Calculated properties

Task: estimate the HSE06 on r2SCAN+rVV10 geometries result for an isolated slab with 8 metal-atom layers built from bulk ferroelectric Pca21 Hf0.5Zr0.5O2 in the (011) orientation (polar axis c, Hf and Zr in alternate planes, with 1 × (OH⁻ added on the positive face and H⁺ added on the negative face) per 37 Å² cell) (remark: this method missed its lab check; sensitive to the arrangement of H; the k-mesh can miss a band edge).
Answer: IP (bulk VBM, P⁺ surface) 8.23 eV and E_vac − E_VBM(bulk) at the negative polar surface 6.80 eV

Task: estimate the HSE06 on r2SCAN+rVV10 geometries result for an isolated slab with 8 metal-atom layers built from bulk ferroelectric Pca21 ZrO2 in the (110) orientation (polar axis c, with 1 HF taken up on each face per 37 Å² cell) (remark: not checked against measurements; sensitive to the arrangement of H; the k-mesh can miss a band edge).
Answer: E_vac − E_VBM averaged over both surfaces 8.23 eV, E_vac − E_CBM averaged over both faces 2.72 eV and calculated band-gap energy (counting any surface states) 5.50 eV

Q: What does one-shot HSE06 on r2SCAN+rVV10 orbitals and geometries give for a t-HfO2 (101) slab in vacuum (P42/nmc, 3 cation layers) (indexed on a 3.6 × 3.6 × 5.2 Å cell, bare) (remark: this method missed its lab check; the k-mesh can miss a band edge)?
A: The ionisation energy I from bulk E_v (mean of top and bottom faces) is 8.41 eV.